DFT results

Co2 Mn1 Y2 in Immm was studied in r2SCAN meta-GGA (remark: doubtful), where its lowest zone-center optical phonon frequency (negative if imaginary) equals 98.60 cm^-1.
Ag3 Rb1 Te2 in P-3m1 ((0001) biaxial strain, ε = +1.6%) was studied in r2SCAN meta-GGA, where its lowest zone-center optical phonon frequency (negative if imaginary) equals 38.10 cm^-1, its average electronic part of the relative permittivity equals 5.054, its orientationally averaged refractive index in the long-wavelength limit equals 2.248 and its refractive index difference ne − no equals -0.136.
Within r2SCAN meta-GGA, Fr4 Sb2 Zn1 in R-3m is found to have a lowest zone-center optical phonon frequency (negative if imaginary) of 18.82 cm^-1.
Within LDA+SOC, Mg2Hg2SSe3 in P3m1 (on the lattice of Cd2Hg2SSe3) is found to have a lowest zone-center optical phonon frequency (negative if imaginary) of 22.91 cm^-1.
ordered Zr0.5Hf0.5V2 in F-43m (constrained to the ZrV4W lattice) was studied in HSE06 hybrid DFT, where its lowest zone-center optical phonon frequency (negative if imaginary) equals 97.28 cm^-1.
hexagonal diamond Sn in P6_3/mmc ((0001) biaxial strain, ε = -0.5%) was studied in r2SCAN meta-GGA, where its lowest zone-center optical phonon frequency (negative if imaginary) equals 29.55 cm^-1.
Within GGA-PBEsol, Ge1 Ni1 Pd1 in P4/nmm (uniaxial [110] strain of +1%) is found to have a lowest zone-center optical phonon frequency (negative if imaginary) of 97.17 cm^-1.
Within PET-OMat-S+D3(BJ) (machine-learned potential), In1 N3 Sc1 Y1 in Imm2 is found to have a lowest zone-center optical phonon frequency (negative if imaginary) of 123.9 cm^-1.